Calculated properties

Crystal  Symmetry  Functional  Remark  Heat of formation [eV/atom]
tungsten niobium aluminum carbide WNb2AlC2  P3m1  HSE06  doubtful: it includes the strain energy of another functional's geometry  -0.42
Ga4Al2N3P3  C222  r2SCAN  -  -0.51
MoTaCN  P31m  LAK  -  -0.57
Ga3AsSb2  P3m1  PET-OMAD-S (machine-learned potential)  -  -0.16
FrRbK2OCl2  I4mm  r2SCAN+D3(BJ)-ATM  -  -1.80
tantalum tungsten nitride TaWN2  Cmc21  AM05  -  -0.97
Hf2Nb2CN3  Pmmm  HSE06  doubtful: it includes the strain energy of another functional's geometry  -1.32
titanium vanadium phosphide TiVP  Pmmn  HSE06  doubtful: it includes the strain energy of another functional's geometry  -1.22